DFT results

Calculations on TaS2 in P42/mnm with LDA yield a density of states within about 0.4 eV of the Fermi level of 0.503 states/eV per atom.
With GW (G0W0@r2SCAN), we obtain for a neutral N interstitial in GeSi5N8 in I-4 (28-atom cell) a theoretical widest gap near the Fermi level of 2.110 eV and a theoretical gap between filled and empty levels of 2.110 eV.